subsurface interstitial Cl under the Co/Si-terminated CoSi(100) surface, 1.3 Cl atoms/nm², most stable site 2.15 to 4.3 Å deep; r2SCAN+rVV10 on rescaled rev-vdW-DF2 geometries (remark: the same calculation in rev-vdW-DF2 missed its lab check on pure metals; the slab may have a lower magnetic state; metastable, as a structure with a displaced host atom lies over 1 eV lower); energy relative to the adsorbed state Cl*: 10.50 eV